Simulation summary

AlVO₄ (#113); DFT-PBE (remark: doubtful: it includes the strain energy of another functional's geometry); formation enthalpy -2.40 eV per atom
Fe3CoB4 (Pm); DFT-PBE; formation enthalpy -0.37 eV per atom
Ga₂Sn (#194); DFT (LDA) (remark: doubtful: it includes the strain energy of another functional's geometry); formation enthalpy 0.05 eV per atom
CdMn2ZnTe4 (R3m); DFT-PBE; formation enthalpy -0.27 eV per atom
AuNiSb₂ (#164); PET-OMat-S (machine-learned potential); formation enthalpy -0.18 eV per atom
SiGe (P-6m2); SCAN (remark: doubtful: it includes the strain energy of another functional's geometry); formation enthalpy 0.03 eV per atom
PbSiC₂ (#25); rSCAN (remark: doubtful: it includes the strain energy of another functional's geometry); formation enthalpy 0.88 eV per atom
TaReS₂Se₂ (#187); rev-vdW-DF2; formation enthalpy -0.59 eV per atom